We ran RPBE//r²SCAN+rVV10 on the reaction AlCl3(g) → AlCl2* + Cl* (dissociative adsorption; AlCl2 goes to the N atom and Cl to the Al atom) at two top atoms that face each other across a trough (bare Al and bare N) on pristine (101̄0) facet of AlN (lateral cell size 1.23 nm²) (remark: r2SCAN+rVV10 missed its lab check on barriers) and found that its activation barrier (from the adsorbed state) is 0.13 eV, its transition-state energy (relative to the separated reactants) is -2.70 eV and its reverse barrier is 0.05 eV.
When the reaction of Sn(CH₃)(OH)₃ with H₂O to form Sn(OH)₄ and CH₄ in the gas phase is calculated with r²SCAN-D4//ωB97X-D3(BJ) (remark: the same calculation in ωB97M-V missed its lab check on activation energies), the activation enthalpy at 298 K (from separated reactants, singlet path) is 102.4 kJ/mol.
We ran ωB97M-V//ωB97X-D3(BJ) on the gas-phase DEA channel MgH(NiPr₂) + e⁻ → MgH⁻ + NiPr₂ (remark: not checked against measurements) and found that its thermochemical threshold energy at 0 K is 2.31 eV.
We ran DFT-HSE06 on a Mg–F defect pair (Mg_{Si}–Fᵢ) in 4H-carborundum in P6₃mc (4H polytype, charge 0, spin 1/2, on the quasi-cubic site of Si, about Cs symmetry, nucleus: Mg with 1 F at 1.79 Å, 4 C at 2.02 to 2.29 Å and 3 Si at 2.56 to 2.64 Å, part of the defect, 2.19 Å from the atom with the most spin) and found that its quadrupole coupling eQVzz/h of ²⁵Mg is -17.6 MHz, its field-gradient asymmetry η is 0.34, its net spin on the atom (in its Voronoi cell) is 0.044 electrons, its net p spin on the atom (in its PAW sphere) is 0.014 electrons and its net d spin on the atom (in its PAW sphere) is 0.005 electrons.
When Ge on the Hf site in ordered Hf₀.₅Zr₀.₅O₂ in Pc (net magnetization 0 μB (q = 0), 1 μB (q = -1)) is calculated with HISS (remark: one charge is never the lowest (negative U); the host also self-traps holes; such values missed their lab check), the vertical emission energy if radiative (hole capture at charge -1) is 2.72 eV.
When V2AlC in P63/mmc (MAX-phase structure, in tension along [2-1-10], other stresses relaxed) is calculated with DFT-r2SCAN (remark: run without spin, though a magnetic state lies lower at the highest stress; past the first instability in r2SCAN), the transverse strain (along [0001], at 20% tensile strain) is -5.7 %, the transverse strain (along [0001], at 22.5% tensile strain) is -6.2 %, the transverse strain (along [0001], at 25% tensile strain) is -6.8 % and the transverse strain (along [0001], at 27.5% tensile strain) is -8.1 %.
We ran DFT-r2SCAN on Mo2C in Pbcn (ζ-Fe2N-type structure, axes a < c < b, in shear on (100) along [001], other stresses relaxed) and found that its shortest Mo-C distance (among the unstrained crystal's neighbours, at the highest stress) is 2.03 Å and its longest Mo-C distance (among the unstrained crystal's neighbours, at the highest stress) is 2.20 Å.
We ran DFT-PBEsol on the band of the bend of PH bonded to Ga, In and P (the lower in wavenumber of 2 such; one mode per cell) at the reacting site before the step Zn(CH3)2(g) + H* → ZnCH3* + CH4(g) (at a surface P atom; with one H on each dimer) on H-covered In0.5Ga0.5P(001)-2×2 (1.3 nm² cell) (remark: not checked against measurements) and found that its infrared intensity (per cell, field normal to the surface) is 0.0 km/mol.
We ran ωB97M-V//ωB97X-D3(BJ) on gaseous Ti(OMe)4(SMe2) (name: (dimethyl sulfide)tetramethoxotitanium) and found that its Ti 3d share of the extra electron's orbital in the relaxed anion is 85 %, its O 2p share of the extra electron's orbital in the relaxed anion is 6 %, its share of the extra electron's orbital in the relaxed anion that lies outside the free atoms' occupied shells is 6 % and its root-mean-square radius of the extra electron's orbital in the relaxed anion is 1.2 Å.
When WC (tungsten monocarbide) in P6̄m2 (WC-type phase, compressed in the [101̄0] direction under uniaxial stress conditions) is calculated with DFT-r2SCAN, the true compressive stress (at 0.8% compressive strain) is 5.20 GPa, the true compressive stress (at 2% compressive strain) is 13.3 GPa, the true compressive stress (at 4% compressive strain) is 27.6 GPa, the true compressive stress (at 6% compressive strain) is 43.1 GPa, the true compressive stress (at 8% compressive strain) is 59.6 GPa and the true compressive stress (at 10% compressive strain) is 75.9 GPa.
We ran DFT-r2SCAN on the oxygen vacancy near the interface between amorphous Al₂O₃ and ZnO(112̄0) (1.3 Å into the amorphous Al2O3 from interface 2, at a site bonded to 2 Al + 1 Zn, Fermi level at the VBM of ZnO, against O2 molecules) (remark: one site in one model; not checked against measurements) and found that its formation energy (charge 0) is 5.57 eV.
We ran harmonic transition-state theory on RPBE//rev-vdW-DF2 on the reaction SiCl4* → SiCl3* + Cl* on Si-terminated C54-TiSi2(111) precovered with 3.3 (Cp) per nm² (lateral cell area: 1.82 nm²) (remark: may be too fast, as any rise to the separated fragments isn't counted) and found that its log10 of the reaction probability per collision from the gas (300 °C, if the layer doesn't block it) is -22.4.
When those unreacted Si-H bonds that were held in place (8 per cell) around the step SiH2Cl* → SiH* + HCl(g) (at two bonded surface atoms (Si-SiH2Cl and Si-H)) on Si(110) with adsorbed H covering the rest of the surface (A_cell = 1.3 nm²) is calculated with finite-field PBEsol (remark: not checked against measurements; each bond is taken as a local mode), the summed infrared intensity of their stretches (before the step, field normal to the surface) is 43 km/mol.
When an added F atom (bonded to 1 H at 1.02 Å; 0.9 Å into the amorphous SiO2 from the interface) at an S vacancy with added 2 F (charge 0; 0.8 Å into the monolayer MoS2 from the interface) in a stack of monolayer MoS₂ capped with amorphous SiO₂ is calculated with HSE06 on HSE06+D3(BJ) geometries (remark: one small model of the interface), the intrinsic-atomic-orbital (IAO) charge of F (ground state) is -0.62 e.
When the reaction Si-Si + H2 → Si-H + H-Si of one molecule with one Si-Si bond in amorphous SiOₓ with x = 1.5 (modelled as Si44O66) (at one 2.36 Å bond picked for a low transition state, with the attacked Si bonded to 2 O and 2 Si, and the leaving Si to 2 O and 2 Si at angles of 97°, 115° and 117° to the bond) is calculated with PBE0-D3(BJ) on r²SCAN+rVV10 geometries (remark: the glass is a bond-switching model; the highest of 2 saddles), the calculated gap of the cell at Γ (at the transition state) is 4.42 eV.
When a S–O defect pair (S_{Ge}–Oᵢ) in diamond-cubic germanium in Fd3̄m (energetically preferred configuration in each charge state) is calculated with DFT-HSE06, the transition level above the valence band top at a hydrostatic volume change of -1.5% (+2/+1) is 0.236 eV, the transition level above the valence band top at a hydrostatic volume change of +1.5% (+2/+1) is 0.214 eV, the transition level above the valence band top at -2% biaxial strain in the (001) plane in the most favourable orientation (+2/+1) is 0.125 eV, the transition level above the valence band top at -1% strain under uniaxial stress along [110] in the most favourable orientation (+2/+1) is 0.130 eV and the transition level above the valence band top at +1% strain under uniaxial stress along [110] in the most favourable orientation (+2/+1) is 0.130 eV.
We ran optB88-vdW//rev-vdW-DF2 on Al(N(CH3)2)3 adsorbed on Al/Ni-terminated NiAl(110) precovered with 12.2 Al per nm² (lateral cell area: 1.64 nm²) (remark: the same calculation in rev-vdW-DF2 missed its lab check on clean surfaces) and found that its adsorption energy (negative if bound) is -2.50 eV and its change in adsorption energy from the clean surface (positive if weaker) is 0.19 eV.
When a freestanding (100)-oriented ZrO₂ thin film 6 cation layers thick, cut from the ferroelectric orthorhombic Pca2_1 phase (polar along c, 1×2 lateral cell, bare faces, Nb–N co-doping (1 Nb for Zr, 1 N for O) per 51 Å², at the outermost cation layer) is calculated with r²SCAN+rVV10 (remark: not checked against measurements), the solution energy (taking up monoclinic NbON and giving off monoclinic ZrO2) is -0.168 eV per Nb and the change on doping in the vacuum-level step (face near the dopants minus far face) is -0.21 eV.
We ran r²SCAN+rVV10 + harmonic transition-state theory on rescaled rev-vdW-DF2 geometries and vibrations on inward carbon diffusion at Al₃Ta(110) (Al-terminated) (1.4 C atoms/nm², from the lowest-energy site within 2.15 Å below the surface to the lowest-energy site at a depth of 2.15–5 Å) (remark: not checked against measurements; a whole plane shifted sideways, so it may depend on the slab's size; a lower route may have been missed) and found that its log10 of the rate constant in s⁻¹ (200 °C) is -15.2, its log10 of the rate constant in s⁻¹ (300 °C) is -10.2 and its log10 of the rate constant in s⁻¹ (400 °C) is -6.8.
When gaseous MeCp (name: methylcyclopentadienyl radical) is calculated with binary-encounter-Bethe (BEB) theory on G0W0 levels//ωB97X-D3(BJ) (remark: this method missed its lab check), the peak total electron-impact ionization cross section is 15.1 Å².
We ran r²SCAN-D4/SMD//B3LYP-D4 on Si-N bond breaking by 2 HF (aqueous, Si3N4 cluster model Si(NH₂)(OH)₂-NH₂) (associative reaction path, 1 M etchant as a preformed complex, 3 added explicit waters) (remark: this method missed its lab check; the change with temperature is unreliable; ωB97M-V's Si-N barriers are far below those from measured etch rates) and found that its log10 of the Eyring rate per bond in s⁻¹ (80 °C, 1 mol/L of preassociated etchant) is 6.8.
When an O atom (bonded to C and Si) of intact adsorbed Si(OEt)4 on bare m-ZrO₂(1̄11) surface (adsorbate coverage of 0.75 per nm²) is calculated with r²SCAN on r²SCAN+rVV10 geometries, the Bader charge of O (ground state) is -1.38 e, the Bader charge of O (with the core hole, counting its charge) is -0.79 e and the adsorbate's gain of Bader electrons with the core hole (which overstates the charge transfer) is 0.14.
We ran DD-PBE0 on HSE06 geometries on a Cd–Si defect pair (Cd_{Ga}–Si_{Ga}) in alpha-gallium mononitride (charge +1, spin 1/2, about C1 symmetry, nucleus: Ga with 4 N at 1.93 to 1.95 Å, 1.95 Å from the atom with the most spin, the lower in isotropic coupling's size of 2 such) and found that its quadrupole coupling eQVzz/h of ⁶⁹Ga is 14.2 MHz and its net spin on the atom (in its Voronoi cell) is -0.006 electrons.
We ran r²SCAN+rVV10 on the band of the Hf-N stretch of NH bonded to three Hf (mixed with the bend of NH bonded to three Hf; the higher in wavenumber of 2 such; one mode per cell) at the reacting site after the step N-H* + HfCl4 → N-HfCl3* + HCl on m-HfO₂(001), aminated, with bridging NH₂ and bridging OH densities of 3.8 and 3.8 per nm² respectively (A_cell = 1.1 nm²) (remark: the product may have lower forms) and found that its mean length of the stretching bonds is 2.072 Å, its Cartesian force constant between the bond's two atoms (along the bond) is 11.3 eV/Å² and its share of the named motion in the band is 38 %.
We ran r²SCAN+rVV10 on clean Si₀.₅Ge₀.₅(100)-p(2×2) with asymmetric dimers after uptake of 19.6 O/nm² (A = 1.23 nm² per surface cell) (remark: a rebuilt layer, which a real surface needn't reach; one random arrangement of the alloy) and found that its number of broken back bonds in the cell is 24.
When R3m InGaZnO₄ with 11.1% of the Ga atoms replaced by Ta (1.4×10²¹ cm⁻³) (crystalline, separate Ga and Zn layers, periodic dopants (q = 0, site sym. m), undoped r2SCAN cell, w/o SOC) is calculated with LAK on r²SCAN geometries (remark: the same calculation in HSE06 missed its lab check; another form is close in energy, and other methods may prefer it), the rise of the absorption edge (undoped host with as many electrons in rigid bands) is 1.854 eV, the optical effective mass (undoped host with as many electrons in rigid bands) is 0.627 m_e and the unscreened plasma energy (undoped host with as many electrons in rigid bands) is 2.45 eV.
We ran r²SCAN+rVV10 on the band of the Si-O stretch of OH bonded to Si (the higher in wavenumber of 2 such; one mode per cell) at the reacting site after the step O-Hf(C5H5)2Cl* + H2O → O-Hf(C5H5)2(OH)* + HCl (earlier: HfCp2Cl2 binds at O-H and loses Cl as HCl) on (101)-oriented alpha-cristobalite SiO₂ with 4.9 Q3 Si-OH surface sites per nm² (A_cell = 1.6 nm²) (remark: such values missed their lab check in r2SCAN+rVV10; the product may have lower forms) and found that its harmonic wavenumber is 990 cm-1 and its harmonic wavenumber with D in place of H is 990 cm-1.
We ran G0W0@ωB97X-D3(BJ)//ωB97X-D3(BJ) on gaseous TeO3 (name: tellurium trioxide) and found that its binding energy of occupied level 1 (counted from the highest, with levels of like energy grouped) is 12.6 eV.
We ran DFT-HSE06 on Cr on the Si site in sinoite (disilicon dinitride oxide) (q = -2, S = 2, approximate C1 symmetry) and found that its net spin on all the Cr atoms is 3.62 electrons, its net spin on all the N atoms is 0.18 electrons, its net spin on all the O atoms is 0.10 electrons and its net spin on all the Si atoms is 0.10 electrons.
We ran harmonic transition-state theory on optB88-vdW//rev-vdW-DF2 on the elementary step AlH(CH₃)₂* → Al(CH₃)₂* + H* on Al₃Sc(111) (Al/Sc termination, Br precoverage 8.6 nm⁻²) (lateral cell area: 1.16 nm²) (remark: the same calculation in rev-vdW-DF2 missed its lab check on clean surfaces' barriers; the layer rearranges into a higher form than its reference, and a lower one may exist; an adsorbed state may be short-lived; the saddle has no imaginary mode on a rigid slab) and found that its log10 of the backward rate constant in s⁻¹ (300 °C, per site at unit coverages) is 6.7.
We ran PBEsol on r²SCAN geometries on Ge migration by the vacancy mechanism in RuAl in Pm-3m (starting from Ge on Ru's site and a vacancy of Ru, whose lowest pair has Ge moved to Al's site) (remark: not checked against measurements; an upper bound; activation energies built on it missed their lab check) and found that its migration barrier (in all three dimensions) is 2.39 eV and its top of the highest hop in which the guest moves (above the lowest guest-vacancy pair) is 1.72 eV.
When H out-diffusion at the Pt(111) surface (H coverage 10.6 nm⁻² (5 per cell), least strongly bound atom, lowest-energy site at depth 2.15–4.3 Å → lowest-energy subsurface site at depth ≤ 2.15 Å, others stay on the surface) is calculated with BEEF-vdW on rescaled rev-vdW-DF2 geometries (remark: not checked against measurements), the overall barrier (without zero-point energy) is 0.06 eV.